{"compound": "Ge4Si2Ta3", "space_group": "C2", "system": "(001) face, film 20.0 angstroms in thickness", "method": "PBEsol", "work function [eV]": 4.38}
{"compound": "As2Mo", "space_group": "C2/m", "method": "revPBE", "density of states within about 0.4 eV of the Fermi level [states/eV per atom]": 0.391}
{"compound": "Hf3N6Ti2Zr", "space_group": "C2/m", "system": "(100) face, film 14.1 angstroms in thickness", "method": "r2SCAN", "surface energy [J/m2]": 2.96}
{"compound": "Ca2O4Sn", "space_group": "Pbam", "system": "(010) face, film 4.8 angstroms in thickness", "method": "MACE-MPA-0 (machine-learned potential)", "surface energy [J/m2]": 1.29}
{"compound": "Ca3F8Mg", "space_group": "Pm-3m", "method": "PET-MAD-S 1.6 (machine-learned potential)", "remark": "doubtful: the cell and its end members may not have kept one structure", "energy of mixing from CaF2 and MgF2 in the Fm-3m structure [meV/atom]": 30.78}
{"compound": "Sb2SeTe2", "system": "P substituting for Se (P(Se)) in a sheet, 25% P doping", "method": "HSE06", "remark": "doubtful: the k-mesh, or the interpolation on it, may be too coarse", "net spin moment of the cell [μB]": 1, "largest spin moment on one atom [μB]": 0.102}
{"compound": "RbAu4In2", "space_group": "I4/mcm", "method": "r2SCAN+D4", "density of states within about 0.4 eV of the Fermi level [states/eV per atom]": 0.317}
{"compound": "Cu4PdZr3", "space_group": "Im-3m", "method": "PBEsol", "density of states within about 0.4 eV of the Fermi level [states/eV per atom]": 0.891}